Formula & System & Theory & Remark & kL (T = 200 K) [W/(m K)] & kL (T = 400 K) [W/(m K)] & kL (T = 600 K) [W/(m K)] \\
\hline
3C-SiC & carbon-site nickel (Ni_C), 1×10²⁰ cm⁻³ defects in the +2 charge state, Ni displaced on relaxation into an interstitial–vacancy-like pair, without phonon–carrier scattering & r²SCAN + T-matrix and Boltzmann transport & this method missed its lab check on dopants that give free carriers; the defect's scattering is probably a little low; may not be converged in the phonon mesh & 237 & 144 & 107 \\